First-principles data

compound; symmetry; case; theory; remark; net spin magnetic moment per cell [μ_B]; max. atomic spin moment ms [μ_B]
O5Ta2; #59; yttrium substituting for tantalum (Y_Ta), x_Y = 12.5%; BLYP; doubtful: the moment doesn't fit the electron count, so bands are partly filled on this k-mesh; 1.299; 0.524
Ba3Cu2O5S2Sc2; #139; neutral scandium antisite on the copper site (Sc_Cu), 28-atom supercell; PBEsol; doubtful; 0.150; 0.040
BiSiTe3; -; tin substituting for bismuth (Sn_Bi) in a sheet, x_Sn = 16.7%; r2SCAN; doubtful; 0.500; 0.074
Mg3O4V; #65; chromium substituting for vanadium (Cr_V), substituted fraction x = 1/4; r2SCAN; -; 1; 3.301
AlInPSb; #25; cadmium substituting for indium (Cd_In) (site 3 of 3), substituted fraction x = 1/6; r²SCAN+rVV10; doubtful; 0.314; 0.056
AlCu2GaO4; #51; neutral gallium-site vacancy (V_Ga), 32-atom supercell; PBEsol; -; 3; 0.260
CaCr2Se4; #10; neutral hydrogen at an interstitial site (H_i), 28-atom supercell; r2SCAN; -; 25; 3.242
IrO12Sc6; #148; neutral oxygen-site vacancy (V_O) (3-fold site), 38-atom supercell; r²SCAN+rVV10; -; 4; 1.000
CaH4O4P2; #15; fluorine substituting for oxygen (F_O) (2-fold site), substituted fraction x = 1/16; r²SCAN+D3(BJ); -; 1; 0.103
La2Hf3O9; I23; V substituting for Hf, 1 in 6; r²SCAN+D3(BJ)-ATM; -; 1; 0.815
N12OP6Zn4; #217; germanium substituting for phosphorus (Ge_P), substituted fraction x = 1/12; PBEsol; -; 1; 0.070
CaO8Te3; #15; phosphorus substituting for oxygen (P_O) (site 2 of 4), substituted fraction x = 1/16; LDA; -; 0.993; 0.287